With LAK with a full core hole on r²SCAN geometries, we obtain for an O atom (neighbours Zn at 1.91 Å (which has 4 O), In at 2.10 Å (5 O), Zn at 2.14 Å (5 O), In at 2.31 Å (5 O)) in amorphous InGaZnO4 cooled from the melt at 270 K/ps (pristine, quenched model 7, 1 eV broadening, energies calibrated against the measured ZnO peak) (remark: not checked against measurements; a learned potential made the glass) a peak absorption cross section at the oxygen K edge (1st peak out of 2) of 1.00 Mb and a σ_peak (O K-edge, 2nd of 2 peaks) of 0.71 Mb. Calculations on interstitial Sc in amorphous La2O3 (charge q = +3, average of all cells) with r2SCAN (remark: a learned potential made the glass) yield a Bader charge of Sc in the initial state of the migration of 2.05 e, a net magnetic moment (spin) before the hop of 0.0 Bohr magnetons, a d_min(Sc–X), X = any atom, migration initial state of 1.99 Å and an E_strain of the glass (initial state of migration) of 3.46 eV. Calculations on a magnesium–tungsten defect pair (Mg_Hf–W_Hf) in hafnium zirconate (HfZrO4) (Pc, #7) (polar orthorhombic phase, Hf and Zr in alternate (001) planes, charge -1, spin 1/2, about C1 symmetry, nucleus: Zr with 7 O at 2.02 to 2.26 Å, 3.44 Å from the atom with the most spin) with HSE06 yield an atomic spin population (Voronoi partitioning) of 0.004 electrons, a l = 0 projected spin population in the atom's PAW sphere of 0.002 electrons and an atomic d spin population ρd (PAW sphere) of 0.002 electrons. With PBEsol, we obtain for the band of the skeletal bend at N bonded to two C, Ru and Ta (mixed with the Ta-N stretch of N bonded to two C, Ru and Ta; rock of CH3 bonded to N; the higher in wavenumber of 2 such; 2 modes per cell) at the reacting site after the step Ta(NMe2)5 → Ta(NMe2)4* + NMe2* on Ru(0001) with no preadsorbed species (A_cell = 1.0 nm²) (remark: not checked against measurements; another conformer than in r2SCAN+rVV10; the product may have lower forms) an IIR per cell (E ⊥ surface) of 0.2 km/mol. With HSE06 (partly with r²SCAN force constants) + T-matrix, we obtain for oxygen at the carbon position in 4H-carborundum (4H, hexagonal C site, charge state +1, 1 unpaired electron) (remark: not checked against measurements; the defect's scattering is probably a little low; a charged defect's resonance can depend on the cell's size; leaves out scattering by the defect's spin or reorientation; from a small supercell, whose images affect the defect strongly) a ν_res, lowest resonant scattering frequency of phonons, sharp or broad, from phase shifts of 6.4 THz. Calculations on magnesium diffusing interstitially in zirconium(III) nitride (ZrN) (Fm-3m, #225) with r2SCAN yield a q_Bader(Mg) at the transition state of 1.57 e, a Mg magnetic moment at the saddle point of 0 Bohr magnetons, a relaxation volume at the saddle point of 20.3 Å3, a shortest Mg-N interatomic distance at the saddle point of 1.87 Å and a shortest Mg-Zr interatomic distance at the saddle point of 2.25 Å. With DD-r²SCAN, we obtain for a hafnium–nitrogen defect pair (Hf_Al–N_O) in θ-aluminum(III) oxide (C2/m, #12) (most stable geometry for each charge state) (remark: the supercell may bias an open shell's anisotropy; not checked against measurements) a minimum eigenvalue of the elastic dipole tensor P(q = -1), electron chemical potential at the VBM (positive for a defect that expands the host) of 14.3 eV, an elastic dipole tensor, middle principal component, q = -1, EF at VBM, positive if the defect expands the lattice of 20.8 eV and a highest elastic dipole principal value for the defect with charge -1, Fermi level at the top of the valence band (expansion positive) of 22.6 eV. Calculations on Si2H6* → 2 SiH3* on Si-terminated C54 TiSi2(111) with 1.7 C6H6/nm² preadsorbed (lateral cell area: 1.82 nm²) with rev-vdW-DF2 (remark: this method missed its lab check on clean surfaces' barriers; the saddle is mainly another motion than the bond's breaking; further bonds break past the saddle) yield a reverse barrier height, Eb,rev, from products at infinite separation on the surface of 0.47 eV and a transition-state energy referenced to the vapour-phase reactant of -0.56 eV. With r2SCAN, we obtain for the 12 O atoms (those within 4 Å of the defect) at interstitial H (charge -1; as H on metal; nearest metals Zn at 1.7 Å, Zn at 1.8 Å, Zn at 2.8 Å, Zn at 3.3 Å and Zn at 3.4 Å) in amorphous Ga-Zn oxide (Ga:Zn = 1:5) (remark: not checked against measurements; a learned potential made the glass; usually not the lowest form at this charge; without the cell's charged background, about 0.2 eV higher per unit of positive charge) a mean O 1s ΔBE (initial state, same atoms, defective minus defect-free) of -0.18 eV. Calculations on the second transition state in the aqueous cleavage of the Si-O bond of Si(OSiH3)(OH)F-OSiH3 (a cluster model of SiO2) by H3PO4 with H3O⁺ (3 further explicit waters, etchant at 1 mol/L, its parts already together, associative path; at this point: H transfer) with B3LYP-D4/C-PCM yield a r(Si–O_leaving) of 1.795 Å and a magnitude of the imaginary wavenumber of 407 1/cm. With PBEsol on r²SCAN geometries, we obtain for Bi substituting for Nb in amorphous NbN (averaged over sites) (remark: not checked against measurements; a learned potential made the glass; sites were chosen for an easy hop of the host's atom) an energy barrier for hopping into an adjacent Nb vacancy of 0.73 eV. With r²SCAN on r²SCAN+rVV10 geometries, we obtain for a surface Si atom (bonded to 3 Co and 2 Si, and to N of the adsorbate; 0.1 Å above the adsorbate-free surface's top heavy atom) beside intact adsorbed Al(NMe2)3 on CoSi2(111) (bare, Si-Co-Si termination) (surface coverage 0.91 nm⁻²) a net Bader charge of the silicon atom in the ground state of 0.96 e and a final-state Bader charge of Si, including the core-hole charge of 0.09 e.